Computed values

Q: What does r²SCAN give for orthorhombic perovskite barium zirconium sulfide?
A: The cohesive energy is 5.46 eV per atom.

Task: estimate the r²SCAN result for GGG (gadolinium gallium garnet).
Answer: cohesive energy 5.79 eV per atom

Task: estimate the r²SCAN+rVV10 result for C15 LaRh2 (space group Fd-3m).
Answer: cohesive energy 6.02 eV per atom

Q: What does r²SCAN give for ThO2 (space group Fm-3m)?
A: The cohesive energy is 8.07 eV per atom.
Experimentally, it has a cohesive energy of 7.95 eV per atom (cubic, atomization enthalpy at 298 K, thermochemical cycle).

Task: estimate the r²SCAN result for trigonal SrBi$_{2}$O$_{6}$ (space group P$\bar{3}$1m).
Answer: cohesive energy 4.06 eV per atom

Q: What does RPA give for monoclinic TiCl$_{4}$ (titanium tetrachloride) (space group P2$_{1}$/c) (structure relaxed with r2SCAN+rVV10)?
A: The cohesive energy is 3.53 eV per atom.

Task: estimate the r²SCAN+rVV10 result for C15 NbCr$_{2}$ (space group Fd$\bar{3}$m).
Answer: cohesive energy 4.62 eV per atom

Q: What does r²SCAN+rVV10 give for CaC2-type LuC2 (space group I4/mmm)?
A: The cohesive energy is 7.01 eV per atom.

Task: estimate the r²SCAN result for orthorhombic calcium metagermanate perovskite.
Answer: cohesive energy 5.37 eV per atom

Q: What does AFQMC give for GaN (gallium nitride) (using the r²SCAN-relaxed structure)?
A: The cohesive energy is 4.61 eV per atom.
Measurements on GaN (P63mc) find a cohesive energy of 4.64 eV per atom (wurtzite).

Task: estimate the r²SCAN result for Ag3CuS2 (space group I41/amd).
Answer: cohesive energy 3.20 eV per atom

Q: What does r²SCAN give for cubic GaMo$_{4}$S$_{8}$?
A: The cohesive energy is 4.68 eV per atom.

Task: estimate the diffusion Monte Carlo result for Rh2O3 (space group R-3c) (on the r2SCAN structure).
Answer: cohesive energy 4.31 eV per atom

Q: What does r²SCAN give for hexagonal Yb$_{2}$Ni$_{12}$P$_{7}$ (space group P$\bar{6}$)?
A: The cohesive energy is 4.76 eV per atom.

Q: What does r²SCAN+rVV10 give for Ca3Cr2Si3O12 (space group Ia-3d)?
A: The cohesive energy is 6.29 eV per atom.

Task: estimate the r²SCAN+rVV10 result for cubic Tl$_{3}$VS$_{4}$ (thallium vanadium sulfide) (space group I$\bar{4}$3m).
Answer: cohesive energy 3.76 eV per atom

Q: What does r²SCAN+rVV10 give for cubic perovskite barium zirconate?
A: The cohesive energy is 7.02 eV per atom.

Task: estimate the RPA result for gaspéite (nickel carbonate) (structure optimized with r2SCAN+U).
Answer: cohesive energy 5.13 eV per atom

Task: estimate the r²SCAN+rVV10 result for pyrochlore Sn$_{2}$Ta$_{2}$O$_{7}$.
Answer: cohesive energy 6.37 eV per atom

Q: What does r²SCAN+rVV10 give for TlHgCl3 (space group Pnma)?
A: The cohesive energy is 2.43 eV per atom.

Q: What does r²SCAN give for rock-salt TaC (space group Fm-3m)?
A: The cohesive energy is 8.43 eV per atom.
Measurements on it find a cohesive energy of 1635 kJ/mol (B1).

Task: estimate the r²SCAN result for CaCu5-type lanthanum pentanickel.
Answer: cohesive energy 4.75 eV per atom

Q: What does r²SCAN give for KB6 (space group Pm-3m)?
A: The cohesive energy is 5.51 eV per atom.

Task: estimate the r²SCAN result for NaLuS2 (space group R-3m).
Answer: cohesive energy 4.93 eV per atom